bare Si(001)-2×1, band of the Si-H stretch of SiH bonded to three Si (one mode per cell) at the reacting site after the step Ge2H6(g) → Ge2H5* + H* (at neighbouring atoms of two dimers in one row (bare Si and bare Si)), 2.4 nm² surface cell by PBEsol (remark: not checked against measurements; the product may have lower forms; rough, from few k-points) => IR band intensity per simulation cell (sum over both field directions parallel to the surface) 38 km/mol
interstitial Si in the Ta(110) subsurface, Si areal density 1.6 nm⁻², energetically preferred site between 2.15 and 4.3 Å deep by rev-vdW-DF2 (remark: this method missed its lab check on pure metals; metastable, as a structure with a displaced host atom lies over 1 eV lower) => absorption energy (Si taken from solid Si, negative if exothermic) 2.48 eV, energy with respect to surface-adsorbed Si 3.09 eV
aluminium nitride, beryllium incorporated on the aluminum sublattice neighboring an aluminum-site vacancy, spin magnetic moments of 0 and 1 μB in charge states -2 and -3, respectively by DD-r2SCAN (remark: the spin is unsure; may be a broken-symmetry spin state; the pair isn't bound at some charges) => trap level Et − Ev (-3/-2) 3.39 eV, trap depth Ec − Et (-3/-2) 3.25 eV
gas-phase ScCl3···AlH(CH3)2 adduct formed prior to ligand exchange to ScHCl2 and Al(CH3)2Cl, singlet state by ωB97X-D3(BJ) => interatomic distance R(Sc-Cl) for the bond cleaved during the reaction 2.40 angstrom, Sc-Cl Mayer bond order (bond broken by the reaction) 0.68, interatomic distance R(Al-H) for the bond cleaved during the reaction 1.58 angstrom, Al-H Mayer bond order (bond broken by the reaction) 0.97, Sc-H internuclear distance for the bond formed in going from reactants to products 4.10 angstrom, Sc–H Mayer BO (bond made in the reaction) 0.00
near-interfacial V_O in an amorphous HfO2/SiO2 bilayer, both layers amorphous, 1.2 Å into the amorphous HfO2 from interface 1, total charge 0, reaction: the O vacancy + H2 → 2 H on its cations by HSE06 (remark: one path at one site in one model; the H2 is bound to the site; may include a change elsewhere in the stack; not checked against measurements) => ETS − EIS 0.15 eV, barrier height for the reverse reaction 1.99 eV, energy of reaction (final minus initial state) -1.84 eV
amorphous InGaZnO4 surface at a coverage of 6.9 OH per nm², surface Ga atom (bonded to 4 O; 4.7 Å below the adsorbate-free surface's top heavy atom) beside the adsorbed product of the step O-Mg(C5H5)* + H2O → O-Mg(OH)* + CpH (earlier: MgCp2 binds at O-H and loses Cp as CpH), at a coverage of 0.86/nm² by r2SCAN+rVV10 (remark: one small patch, and a learned potential made the glass; the surface is metastable, as it has a lower form; the product may have lower forms) => shortest Ga-O bond distance 1.87 angstrom, longest Ga–O bond 1.89 angstrom
amorphous Si3N4 with 4.3 NH2 and 4.3 NH per nm², reaction N-H* + Hf(NMe2)4 → N-Hf(NMe2)3* + HNMe2 (Hf(NMe2)4 = tetrakis(dimethylamido)hafnium) at a full inhibitor layer of CF3COOH (bound by CF3COOH + NH2* → C2O2F3* + NH3; 3.4 per nm²), less one molecule per cell,, 1.16 nm² cell by ωB97M-V//r2SCAN+rVV10 (remark: not checked against measurements; its edge-sharing tetrahedra may be unusually reactive; one patch of a glass that a learned potential made; the slab has a lower form) => TS energy relative to separated reactants -0.16 eV, surface reaction barrier starting from the adsorbed state 0.70 eV, ΔETS, inhibited minus uninhibited surface, each at its best site 0.83 eV, adsorbed-product state energy with respect to the isolated reactants -0.46 eV, energy of the separated products relative to the separated reactants -0.48 eV
an isolated pair of neutral Mo and Cs atoms, lowest electronic state found, positive if the Cs end is positive by scalar-relativistic r2SCAN => μ at 2.4 Å separation 6.32 D, μ at 2.6 Å separation 6.54 D, μ at 2.8 Å separation 6.66 D, μ at 3 Å separation 6.62 D